| Crystal | Space group | System | Method | Remark | Result |
|---|---|---|---|---|---|
| pseudomorphic In0.5Ga0.5As on InP(001) | - | In atom (bonded to 4 As at 2.62 to 2.63 Å; 2.2 Å into the In0.5Ga0.5As from the interface) in a stack | PBEsol ΔSCF on HSE06 geometries | atoms' shifts narrowly missed their lab check; one small model of the interface; the alloy is an ordered stand-in | In 3d binding energy shift relative to the average inside the In$_{0.5}$Ga$_{0.5}$As layer 0.02 eV; initial-state ΔBE(In 3d) vs. mean line in the In$_{0.5}$Ga$_{0.5}$As interior 0.01 eV; In 3d final-state shift vs. the mean BE inside the In$_{0.5}$Ga$_{0.5}$As layer 0.01 eV |
| Si(111), with one H on each top Si atom | - | etch step (*Si)SiHCl2 + HF(g) → *SiH + SiHCl2F(g) (HF breaking the last Si-Si back bond), 1.15 nm² cell | rev-vdW-DF2//r²SCAN+rVV10 | r2SCAN+rVV10 missed its lab check on barriers | intrinsic activation barrier (referenced to the adsorbed reactants) 1.46 eV; transition state energy E$_{TS}$ referenced to the free reactants 1.26 eV; E$_{a}$,rev (from adsorbed products) 2.40 eV |
| GaN | P63mc | ordered alloy with Sc on 1 of 4 Ga sites, wurtzite structure, neutral Ga3ScN4 cell of symmetry P3m1, Sc fills whole (0001) planes, in tension along [0001], other stresses relaxed | DFT (PBEsol) | not checked against measurements; earlier instabilities weren't tested | ideal tensile strength σ$_{ideal}$ at the first Cauchy stress maximum 29.7 GPa; nominal tensile strain at the stress maximum 15 %; change in ideal tensile strength relative to the pure host -11.5 % |
| amorphous HfO$_{2}$ surface with an OH density of 6.7 nm⁻² | - | reaction C3H7O* + H* → iPrOH at a full inhibitor layer of isopropanol (bound by iPrOH + OH* → C3H7O* + H2O; 5.0 per nm²), simulation cell cross-section 1.19 nm² | r²SCAN+rVV10 | this method missed its lab check on layers' densities and losses; one patch of a glass that a learned potential made | kinetic barrier 0.54 eV; reaction energy with products adsorbed 0.16 eV; reaction energy after desorption of the gaseous product 1.19 eV; energy of desorption of the volatile product 1.03 eV |
| amorphous SiO$_{2}$ surface with an OH density of 4.1 nm⁻² | - | reaction C2H3O2* + H* → AcOH at a full inhibitor layer of acetic acid (bound by AcOH + OH* → C2H3O2* + H2O; 3.4 per nm²), simulation cell cross-section 1.45 nm² | transition-state theory on rev-vdW-DF2//r²SCAN+rVV10 | r2SCAN+rVV10 missed its lab check on layers' densities and losses; one patch of a glass that a learned potential made; the loss may only thin the layer; the slab has a lower form | base-10 logarithm of the per-site net rate in s⁻¹ at 150 °C, assuming no competing reactions -2.1; base-10 logarithm of the per-site net rate in s⁻¹ at 250 °C, assuming no competing reactions 0.8; base-10 logarithm of the per-site net rate in s⁻¹ at 350 °C, assuming no competing reactions 2.8; base-10 logarithm of the per-site net rate in s⁻¹ at 450 °C, assuming no competing reactions 4.2 |
| the transition state of the gas-phase silylation Ir(EtCp)(cod) + SiH4 → Ir(SiH3)(cod) + EtCpH | - | singlet path, step 2 of 2; EtCpH: 1-ethylcyclopentadiene, cod: 1,5-cyclooctadiene | ωB97X-D3(BJ) | - | absolute value of the imaginary frequency 747 cm^-1; r_Ir–H (extra reactant–reactant bond) 1.70 Å; Mayer bond order of the extra iridium–hydrogen bond connecting the two reactant fragments 0.49; Hirshfeld group charge Q of the atoms originating from the first reactant 0.15 e |
| gaseous WFCl2⁻ | - | quintet, anion of: dichlorofluorotungsten | ωB97X-D3(BJ) | a ground state's spin is unsure | zero-point vibrational energy 0.092 eV |
| hydroxylated α-Al2O3(0001), with 15.3 bridging OH per nm² | - | surface O atom (bonded to H and 2 Al, and to Al of the adsorbate; donating 2 H bonds to O; 0.1 Å above the adsorbate-free surface's top heavy atom) beside intact adsorbed AlMe2Cl, coverage 0.73 per nm² | r²SCAN on r²SCAN+rVV10 geometries | - | ground-state partial charge on O from Bader analysis -1.56 e; QTAIM charge of O in the presence of the core hole, including the hole's charge -0.96 e |
| H atom transfer from adsorbed SiHF to the Si-terminated NbSi$_{2}$(10-12) surface, leaving SiF* | - | - | harmonic transition-state theory on rev-vdW-DF2 | this method missed its lab check on barriers | log10 of the reverse rate constant in s⁻¹ at 300 °C, per site at unit coverages 9.2 |
| reaction cyclo[CH(Si)CHCHCHCH]* → (Cp)* + Si* on Si-terminated CoSi2(111) | - | - | harmonic transition-state theory on rev-vdW-DF2 | this method missed its lab check on barriers | log10(k$_{f}$/s⁻¹) at 200 °C 6.6; log10(k$_{f}$/s⁻¹) at 300 °C 7.6; log10(k$_{f}$/s⁻¹) at 400 °C 8.4; log10 of the reverse rate constant in s⁻¹ at 300 °C, per site at unit coverages 9.6 |
| aqueous cleavage of the Si-O bond of Si(OPO(OH)2)(OSiH3)2-OSiH3 (a cluster model of SiO2) by H3PO4 | - | 3 additional explicit water molecules, 1 M etchant, associative mechanism | ωB97M-V/C-PCM//B3LYP-D4 | this method missed its lab check | relative Gibbs energy of the pre-reactive complex (25 °C, separated reactants as zero) 0.8 kJ/mol; Gibbs energy change from the separated reactants to the first intermediate (adduct) at 25 °C 19.1 kJ/mol; Gibbs free energy of the second intermediate (adduct) relative to the separated reactants at 25 °C 31.9 kJ/mol; ΔG(separated reactants → adduct IM3) at 25 °C 21.6 kJ/mol; free energy of the third transition state (Si-O bond breaking) with respect to the isolated reactants at 25 °C 28.7 kJ/mol; relative free energy of the product complex (PC) at 25 °C, with the sum of the isolated reactants set to zero 3.4 kJ/mol |
| dissociative ionization of gaseous RhOCl$_{2}$ into RhOCl + Cl⁺ + 2 e⁻ by electron impact | - | - | CCSD(T)//ωB97X-D3(BJ) | not checked against measurements; some of this molecule's thresholds have a large triples correction | 0 K thermochemical threshold energy 15.78 eV |
| wurtzite-phase GaN(0001) film with top and bottom MoSi$_{2}$(110) electrodes shorted together | - | 8 cation planes thick, tetragonal MoSi2 strained to fit the film, single domain, at the interface that the polarization points toward | r²SCAN+rVV10 | not checked against measurements; the electrode is strained by up to 5.8%; an electrode reconstructed; an interface reacted; the film reconstructed here | 2D density of N(film)···Mo(electrode) close contacts 2.5 per nm²; shortest distance from a film nitrogen atom to an electrode molybdenum atom 2.62 Å; ⟨d⟩ of N(film)–Mo(electrode) contacts 2.62 Å; 2D density of Ga(film)···Mo(electrode) close contacts 7.6 per nm²; shortest distance from a film gallium atom to an electrode molybdenum atom 2.65 Å; ⟨d⟩ of Ga(film)–Mo(electrode) contacts 2.81 Å |
| Be-substituted wurtzite Al$_{0.67}$Sc$_{0.33}$N, 6.25% on cation sites, with 2.08% of N sites vacant to compensate | - | fully relaxed Al$_{29}$Sc$_{16}$Be$_{3}$N$_{47}$ supercell, one special quasi-random structure | DFT (PBEsol) | not checked against measurements | unit-cell parameter a 3.257 Å; unit-cell parameter c 4.957 Å |
| free-standing defect-free h-BN monolayer with one Cr adatom, at 4% biaxial tensile strain | - | - | HSE06+rVV10 on r²SCAN+rVV10 geometries | the same calculation in r2SCAN+rVV10 missed its lab check | binding energy at the global-minimum site with respect to the free atom, positive if bound 0.22 eV; energy of the transition state for crossing the sheet, with the free atom as zero 4.72 eV |
| H-covered (0001) surface of GaN | - | neutral O atom on N's site, θ_H = 0.75 ML, cell area 1.05 nm² | r²SCAN+rVV10 | the polar slab has an unscreened field; the reference has a trapped carrier, so it depends on that one's depth | Bader charge of the O atom (in the second atomic layer) -1.34 e; Bader charge of the O atom (in the fourth atomic layer) -1.35 e; Bader charge of the O atom (in the sixth atomic layer) -1.35 e |
| a free-standing (11-20) film of 10 cation layers cut from wurtzite (P63mc) AlN | - | with 1 H2O taken up on each face per 27 Å² cell | r²SCAN+rVV10 | the same calculation in HSE06 missed its lab check; sensitive to the arrangement of H; the k-mesh can miss a band edge | IP (bulk VBM, average of both sides) 6.37 eV |
| low-density a-InGaZnO$_{4}$ (ρ = 5.24 g/cm³) | - | nearest metal to an H on metal at interstitial H (charge -1) | r2SCAN meta-GGA | such values missed their lab check; a learned potential made the glass; some sites aren't minima in HSE06; some sites include a lasting rearrangement of the glass; most sites probably have a lower form | mean abs(C_Q) of ⁶⁷Zn for 12 sites with Zn as that atom 21.1 MHz; minimum magnitude of the ⁶⁷Zn quadrupolar coupling constant C_Q over 12 sites where that atom is Zn 8.6 MHz; largest absolute ⁶⁷Zn NQCC (C_Q) of 12 sites with Zn in that position 38.0 MHz; 1σ spread in the magnitude of C_Q(⁶⁷Zn) across 12 Zn sites 9.0 MHz |
| conversion of surface-bound H$_{2}$ to 2 H adatoms on the Rh(111) facet with an EtCp surface density of 2.5 per nm² | - | cell cross-section 1.57 nm^2 | optB88-vdW//rev-vdW-DF2 | the same calculation in rev-vdW-DF2 missed its lab check on clean surfaces' barriers; an adsorbed state may be short-lived; it may split as it lands | activation energy from the adsorbed reactant 0.13 eV |
| Pb-substituted anatase TiO$_{2}$ with 2 Pb on the Ti sublattice and 2 vacancies on the O sublattice per 8 f.u. | - | lowest-energy configuration found, relaxed to zero stress, space group P-1, parent anatase axes with a ≤ b, single domain at 0 K and constant strain | DFT (PBEsol) | the same calculation in r2SCAN+rVV10 missed its lab check; the anatase cell is probably only metastable | c-axis relative permittivity between −1 and +1 MV/cm 22.3; ΔP$_{c}$ at 1 MV/cm 1.89 μC/cm²; energy stored per unit volume in a 1 MV/cm field parallel to c 0.95 J/cm³ |
| SiPh(OMe)3 adsorbed on bare Cu(111) | - | undissociated, 0.67 molecules/nm² | r²SCAN+rVV10 | - | shortest bond from adsorbate O to surface Cu 2.33 Å; largest C-O bond length change, adsorbed minus free molecule 0.016 Å; largest change in d(C–C) from the free to the adsorbed molecule 0.012 Å |
| aqueous conversion of [Pb(NH3)(OH)(H2O)2]⁺ (distorted seesaw, singlet) to [Pb(NH3)(OH)(H2O)]⁺ (trigonal pyramidal, singlet) | - | water gained or lost referenced to the liquid | PBE0-D3(BJ)/SMD//B3LYP-D4 with no outer waters | not checked against measurements | standard Gibbs free energy change at 25 °C -2.7 kJ/mol |
| clean TiN(100) | - | reaction Mo(MeCp)(CO)2(NO) → O* + C8H7MoNO2* (Mo(MeCp)(CO)2(NO) = dicarbonyl(methylcyclopentadienyl)(nitrosyl)molybdenum) at a full inhibitor layer of bis(dimethylamino)dimethylsilane (bound by SiMe2(NMe2)2 → SiC4H12N* + C2H6N*; 1.1 per nm²), less one molecule per cell,, at a gas pressure of 10 Pa, in a 1.78 nm² simulation cell | transition-state theory on optB88-vdW//r²SCAN+rVV10 | not checked against measurements; an unconfirmed saddle; its electronic state is in doubt; with estimated vibrations | Arrhenius activation energy referenced to the adsorbed state at 250 °C 0.51 eV; log10 of the forward rate constant from the adsorbed state (s⁻¹) at 250 °C 8.1; common logarithm of the rate coefficient for the reverse process (per second) at 250 °C 3.0; log10 of the fraction of impinging molecules that react at 250 °C 0.0 |
| BaGa4 | I4/mmm | r2SCAN structure | r²SCAN + Boltzmann transport with a constant mean free path | this method missed its lab check; the mean Hall coefficient's sign depends on the scattering that is assumed; the bands' parts of the mean Hall coefficient nearly cancel, so unequal scattering could change even its sign | ordinary Hall coefficient R$_{0}$ at 295 K in a weak field parallel to a (negative for electron-like carriers) -0.351 ×10⁻¹⁰ m³/C; ordinary Hall coefficient R$_{0}$ in the low-field limit (T = 295 K, H ∥ c, negative for electrons) -4.05 ×10⁻¹⁰ m³/C; orientationally averaged weak-field ordinary Hall coefficient at 295 K -1.58 ×10⁻¹⁰ m³/C |
| monoclinic P21/c polymorph of ZrO$_{2}$ doped with aluminum (6.25% of metal sites, each cation plane normal to the polar phase's b axis filled before the adjacent one is started) and compensated by oxygen vacancies (1.56% of oxygen sites) | - | unstrained Zr$_{30}$Al$_{2}$O$_{63}$ supercell | DFT (PBEsol) | not checked against measurements | calculated energy band gap (counting any defect levels) 3.64 eV |
| layered hexagonal (held flat) Al0.67Sc0.33N with Ge on 12.5% of the cation sites and compensating vacancies on 4.17% of the cation sites | - | stress-free, one quasi-random Al24Sc16Ge6N48 cell | HSE06 on r²SCAN+rVV10 geometries | not checked against measurements | energy difference from the wurtzite phase, E − E$_{wurtzite}$ 112.6 meV per formula unit |
| wurtzite ZnO | P63mc | vacancy of O next to a vacancy of O, net spin 1 μB at charge +1 and 0 μB at charge 0 | DD-r²SCAN | one charge is never the lowest (negative U); the pair isn't bound at some charges | configuration-coordinate difference ΔQ between the q = +1 and q = 0 equilibrium geometries 5.32 amu^½ Å; max. atomic displacement, +1/0 0.32 Å |
| an O vacancy holding one H in amorphous In-Ga-Zn oxide (In:Ga:Zn = 2:1:2) | - | mean over sites | HSE06 (relaxed in HSE06) | a learned potential made the glass; not checked against measurements | vacancy-filling energy per H relative to H$_{2}$ gas, with charge 0 empty and +1 filled and the Fermi energy at the conduction-band minimum (negative if favorable) -0.51 eV; vacancy-filling energy per H relative to H$_{2}$ gas, with charge +2 empty and +1 filled and the Fermi energy at the conduction-band minimum (negative if favorable) -0.60 eV |
| gaseous Mo(OiPr)4 | - | - | PBE0-D3(BJ) | a ground state's spin is unsure | shortest center-to-ligand Mo-O distance 1.883 Å; max. Mo-O bond length (central atom to ligand) 1.925 Å; intrinsic atomic orbital charge on the central Mo 1.54 e; QTAIM charge on the central Mo 2.22 e |
| an O vacancy with added S near the interface of amorphous HfO2 on amorphous In2O3 | - | 0.6 Å into the amorphous In2O3 from interface 1 | r2SCAN meta-GGA | one site in one model; includes a wider rearrangement of the stack; not checked against measurements | binding energy of S relative to a free S atom (positive if bound), charge state +1 before and after binding 2.79 eV |
| (Ca, V)-codoped w-AlN with Ca on 4.17% and V on 2.08% of cation sites | - | zero external stress, single Al$_{45}$Ca$_{2}$VN$_{48}$ SQS cell, concerted ferroelectric switching via layered hexagonal geometry | r²SCAN+rVV10 | - | V‡ per cation site 20.11 Å3; c/a ratio in the transition-state geometry 1.299; calculated energy band gap (at the transition state) 0.81 eV |
| gaseous SiH4 | - | name: silane | binary-encounter-Bethe (BEB) theory on Hartree-Fock orbitals with an ωB97M-V threshold | not checked against measurements | Maxwellian EII rate coefficient at kT_e = 2 eV 9.1e-17 m³/s; Maxwellian EII rate coefficient at kT_e = 3 eV 9.7e-16 m³/s; Maxwellian EII rate coefficient at kT_e = 5 eV 7.3e-15 m³/s; Maxwellian EII rate coefficient at kT_e = 10 eV 3.9e-14 m³/s |